[r²SCAN+rVV10] isolated slab with 8 metal-atom layers built from bulk P42/nmc ZrO2 in the (110) orientation, (a, b, c) = (3.6, 3.6, 5.2) Å for indexing, 2:1 F-for-O exchange on both faces, 2 O replaced per face per 26 Å² cell (remark: not checked against measurements; it may have no barrier to the lower form; only metastable): effective coordination number in cation layer 1 from the surface, averaged over both faces = 6.9, effective coordination number in cation layer 2 from the surface, averaged over both faces = 6.55, effective coordination number in cation layer 3 from the surface, averaged over both faces = 6.5, effective coordination number in cation layer 4 from the surface, averaged over both faces = 6.7